Ga1 Ni6 Ta1 (P-6m2, No. 187), neutral Ni vacancy (site 1 of 2), 24-atom supercell; GGA-PBEsol; mean density of states in a window of roughly ±0.4 eV centred on E_F: 0.628 states/eV per atom
hafnium indium carbide (R3m, No. 160), Ti substitutional on Hf (site 1 of 2), 1 of 14 replaced; r²SCAN; cell length a: 3.293 Å; lattice parameter c: 22.28 Å; ⟨d_NN⟩ (dopant site, 3-fold coordination): 2.158 Å; relative change in volume per atom: -0.963 %
Ca1 Ge3 Rh1 (I4mm, No. 107), Mg substitutional on Ca, 1 of 5 replaced; revTPSS; mean density of states in a window of roughly ±0.4 eV centred on E_F: 0.372 states/eV per atom
Al3 Ba4 H4 In1 Sn4 (P3m1, No. 156); MACE-MPA-0 (machine-learned potential); B_0: 39 GPa